Calculated properties

Task: estimate the HSE06 result for C12H10HgSe2 (space group P21/c).
Answer: theoretical band gap 3.0 eV

Q: What does r2SCAN give for Be4B6O12Se (space group I-43m, #217)?
A: The theoretical band gap is 7.7 eV.

Task: estimate the HSE06 result for Sn3PS4F3 (space group R3, #146).
Answer: theoretical band gap 3.2 eV

Q: What does HSE06 give for Fr4RbHg3F12 (space group Im-3m, #229)?
A: The theoretical band gap is 0.0 eV.

Task: estimate the r2SCAN result for NiRh2InC (space group P4/mmm, #123).
Answer: theoretical band gap 0.0 eV

Q: What does HSE06 give for CrSe3 (space group P2_1/c, #14)?
A: The theoretical band gap is 1.5 eV.

Q: What does HSE06 give for C10H24CuN4O14 (space group P-1, #2)?
A: The theoretical band gap is 4.5 eV.

Q: What does HSE06 give for Sc3O3(PO4) (space group R3m, #160)?
A: The theoretical band gap is 6.6 eV.

Q: What does r2SCAN give for Y2ZnAl (space group Fm-3m)?
A: The theoretical band gap is 0.0 eV.

Task: estimate the HSE06 result for KAu2O4 (space group I4_1/a, #88).
Answer: theoretical band gap 0.0 eV

Q: What does HSE06 give for Pb2YUS6 (space group R3)?
A: The theoretical band gap is 2.2 eV.

Task: estimate the HSE06 result for KMgCoCl5 (space group C2/c, #15).
Answer: theoretical band gap 4.8 eV

Q: What does HSE06 give for Sr2CePtO6 (space group C2/m)?
A: The theoretical band gap is 3.2 eV.

Q: What does HSE06 give for KYMgCl6 (space group P-31c)?
A: The theoretical band gap is 6.7 eV.

Q: What does r2SCAN give for Sc2Zr3Al3 (space group Pm, #6)?
A: The theoretical band gap is 0.0 eV.

Task: estimate the HSE06 result for Cu3AuS2 (space group P1).
Answer: theoretical band gap 1.2 eV

Q: What does r²SCAN+rVV10 give for VTeI (space group P2_1/m, #11)?
A: The theoretical band gap is 0.6 eV.

Q: What does r2SCAN give for ZnSnAsP (space group I2_12_12_1, #24)?
A: The theoretical band gap is 0.8 eV.

Q: What does r2SCAN give for MnPtZn4 (space group Cmmm)?
A: The theoretical band gap is 0.0 eV.

Task: estimate the HSE06 result for ZnCrVO4 (space group Imma).
Answer: theoretical band gap 2.6 eV

Q: What does r2SCAN give for AgGa9Al2 (space group C2/m)?
A: The theoretical band gap is 0.0 eV.

Q: What does HSE06 give for Tl2HfSi2O7 (space group P21/m)?
A: The theoretical band gap is 5.0 eV.

Task: estimate the HSE06 result for C8H16CuN4O2 (space group P-1, #2).
Answer: theoretical band gap 3.5 eV

Q: What does r2SCAN give for LaScPd3 (space group P21/c)?
A: The theoretical band gap is 0.0 eV.

Q: What does HSE06 give for Gd2Si2O7 (space group P2_1/c, #14)?
A: The theoretical band gap is 6.4 eV.

Q: What does HSE06 give for tetragonal Heusler Rh2FeSn?
A: The theoretical band gap is 0.0 eV.

Task: estimate the HSE06 result for minyulite (KAl2(PO4)2F·4H2O).
Answer: theoretical band gap 7.0 eV

Q: What does r2SCAN give for RbNp2F11 (space group Ibam, #72)?
A: The theoretical band gap is 1.3 eV.

Q: What does r2SCAN give for Ca2Cu3Ga4Si (space group P-4m2, #115)?
A: The theoretical band gap is 0.0 eV.

Task: estimate the r2SCAN result for Y4PNSe2 (space group P2/m, #10).
Answer: theoretical band gap 0.0 eV

Q: What does HSE06 give for Na2AcTcN4 (space group Pmn2_1, #31)?
A: The theoretical band gap is 3.0 eV.

Task: estimate the HSE06 result for CsBeAs (space group C2/m, #12).
Answer: theoretical band gap 2.2 eV